Calculated properties

compound; system; theory; remark; result
Si(OEt)4 adsorbed on fluorinated rutile TiO2(110), with 5.2 terminal F and 5.2 bridging F per nm²; molecular adsorbate, areal density 0.87 nm⁻²; r²SCAN+rVV10; "the surface is metastable, as it has a lower form; a bond of the surface opens"; "deformation energy of the surface 1.65 eV; deformation energy of the adsorbate 0.55 eV; interaction energy of the deformed adsorbate and surface -3.87 eV; nonlocal dispersion term of the adsorption energy -0.61 eV"
reaction Ru(C2H5)Cp(CO)2* → Ru(C2H5)Cp(CO)* + CO* on Ru(0001) precovered with 10.1 O per nm²; cell cross-section 1.59 nm^2; rev-vdW-DF2; "this method missed its lab check on clean surfaces' barriers; any barrier to entering the layer is left out"; energy of the transition state relative to the gas-phase reactant -1.15 eV